Simulation summary

| formula | system | theory | remark | transition-state energy (relative to the separated reactants) [eV] |
|---|---|---|---|---|
| bare Ru(0001) slab | reaction [C7H5O]* + Hf(NMe2)4 → NMe2* + [C7H5O]Hf(NMe2)3* (Hf(NMe2)4 = tetrakis(dimethylamido)hafnium) at a full inhibitor layer of benzaldehyde (bound by benzaldehyde → C7H5O* + ½ H2; 2.5 per nm²), less one molecule per cell,, 1.57 nm² cell | optB88-vdW//r2SCAN+rVV10 | not checked against measurements; from a constrained structure, not a true saddle; the true top may be higher | -0.95 |